Task: estimate the r2SCAN result for AlO3Pr(10-14) (R-3c).
Answer: surface energy 1.57 J/m²

Task: estimate the r2SCAN result for α-BeO4S.
Answer: net moment 0.00 μB per atom